Simulation summary

According to r2SCAN meta-GGA, La3Mg3IrIn2 in P-62m has a shortest La–Ir bond length of 2.84 Å, a smallest magnesium–magnesium separation d_min of 2.95 Å and a shortest Mg–In bond length of 3.01 Å. According to r2SCAN+rVV10, the 119Sn Mössbauer spectrum of Sn6As5 in C2/m, #12 has an average Mössbauer isomer shift (IS) referenced to CaSnO3 or SnO2 of 2.77 mm/s. According to r2SCAN+U, NiMgGe2O6 in C2/c, #15 has an occupation n_3d per Ni atom of 8.2, a nickel 3d band centre (filled states only, valence band top at zero) of -2.15 eV, an occupation n_4s per Ge atom of 0.5, a germanium 4s band centre (filled states only, valence band top at zero) of -7.88 eV, an occupation n_4p per Ge atom of 1.0 and a germanium 4p band centre (filled states only, valence band top at zero) of -4.80 eV. At the r2SCAN meta-GGA level, PtPd3B in Imma, #74 shows a formation energy of -0.24 eV atom⁻¹. According to r2SCAN+rVV10, In2PbI8 in C2/m, #12 has an occupation n_6s per Pb atom of 2.0, a lead 6s band centre (filled states only, valence band top at zero) of -6.88 eV, an occupation n_6p per Pb atom of 1.6, an occupation n_5s per In atom of 1.0, an indium 5s band centre (filled states only, valence band top at zero) of -5.80 eV and an occupation n_5p per In atom of 1.6. According to r2SCAN meta-GGA, Ru5Zr2Si2Sb in P4/mbm, #127 has an electronic DOS at the Fermi energy of 0.32 per eV per atom. According to r2SCAN meta-GGA, GaZn5 in Cmmm, #65 has an electric field gradient (EFG) Vzz at gallium nuclei of 0.72 ×10²¹ V/m², an EFG asymmetry (Ga) of 0.01, an absolute value of eQV_zz/h at the gallium nucleus of 2.97 MHz and a highest ν_NQR(Ga) of 1.49 MHz. At the HSE06 hybrid DFT level, VTlFr2F6 in R-3m, #166 shows a calculated direct gap Eg^dir of 3.70 eV and a calculated Eg^SOC of 3.67 eV.